First-principles data

formula; symmetry; system; theory; remark; isotropic ⁶⁹Ga hyperfine coupling a [MHz]; axial ⁶⁹Ga hyperfine coupling b (A∥ = a + 2b) [MHz]
wurtzite GaN; P63mc; Mn on Ga's site next to a vacancy of N, charge -1, spin 2, about C1 symmetry, nucleus: Ga with 4 N at 1.92 to 1.96 Å, 5.36 Å from the atom with the most spin; PBEsol on HSE06 geometries; "may be spin-contaminated; the isotropic part lacks core polarization"; -12.7; -0.24
β-Ga2O3; C2/m; Cl on O's site next to N on O's site, charge +1, spin 1/2, on the O site with 3 Ga at a mean 1.91 Å and the O site with 3 Ga at a mean 1.87 Å, about C1 symmetry, nucleus: Ga with 3 O at 1.83 to 1.86 Å and 1 N at 1.89 Å, 1.89 Å from the atom with the most spin; HSE06; the isotropic part lacks core polarization; -119; 2.85